Task: estimate the DFT-r2SCAN result for a sheet of ZrMo2O8 (+3.2% uniaxial strain in its plane, at right angles to a shortest lattice vector).
Answer: mean electron mass 0.65 m_e

Task: estimate the PBE+D3(BJ) result for monoclinic ordered Ge$_{0.5}$Si$_{0.5}$O$_2$ (space group C2) (at 6 GPa).
Answer: mean electron mass 0.54 m_e

Q: What does DFT-PBEsol give for orthorhombic LiBiSeTe (space group Pmn2$_1$) (+1% uniaxial strain along [001])?
A: The mean electron mass is 0.29 m_e.

Task: estimate the PBE+D3(BJ) result for trigonal ordered Hf$_{0.5}$Ti$_{0.5}$S$_2$ (space group P$\bar{3}$m1) (+2.4% uniaxial strain along [0001]) (remark: doubtful: the gap is so narrow that the bands may be inverted).
Answer: mean electron mass 0.66 m_e